Calculated properties

Ga2AlN3(0 1 0) surface [Imm2, #44] (14.2 Å film) was studied in DFT-PBE, where its conduction band minimum below the vacuum level equals 3.73 eV.

A two-dimensional structure of TiSSe [R3m, #160] (3 layers) was studied in PBE+D3(BJ) (remark: doubtful), where its conduction band minimum below the vacuum level equals 5.84 eV.

A two-dimensional structure of bismuth(III) telluride [R-3m, #166] (1 layer) was studied in HSE06+D3(BJ), where its conduction band minimum below the vacuum level equals 4.23 eV. When Bi2Te3 (R-3m) is measured, the electron affinity is 5.2 eV.

hexagonal-diamond germanium(0001) surface [P63/mmc, #194] (10.1 Å film, hydrogen-capped) was studied in DFT-PBE, where its conduction band minimum below the vacuum level equals 4.27 eV.

A two-dimensional structure of trigonal antimony triiodide (2 layers) was studied in rev-vdW-DF2, where its conduction band minimum below the vacuum level equals 4.20 eV.

lutetium(III) selenide(0 1 0) surface [Immm, #71] (11.0 Å film) was studied in DFT-r2SCAN, where its conduction band minimum below the vacuum level equals 3.91 eV.

Within LAK, R-niobia(1 0 0) surface (19.4 Å film) is found to have a conduction band minimum below the vacuum level of 4.27 eV. When Nb2O5 (phase not stated) is measured, the electron affinity is 4.33 eV.

Within revPBE, a two-dimensional structure of NbSeSBr2 [C2/m, #12] (1 layer) is found to have a conduction band minimum below the vacuum level of 4.11 eV.